Simulation summary

With MEAM (force field), we obtain for the (11-20) face of Co3Ni2 (space group R-3m, rhombohedral) (7.3 Å film) a surface energy γ of 2.03 J m-2.

Calculations on the (100) face of Fe5O8 (space group C2/m, monoclinic) (4.8 Å film) with GGA-PBEsol (remark: doubtful) yield a surface energy γ of 0.86 J m-2.

Calculations on the (001) face of Ba2TaO4 (space group I4/mmm, tetragonal) (13.3 Å film) with GGA-PBEsol yield a surface energy γ of 0.48 J m-2.

With GGA-PBEsol, we obtain for the (110) face of Hf5C4N (space group C2/m, monoclinic) (12.3 Å film) a surface energy γ of 3.82 J m-2.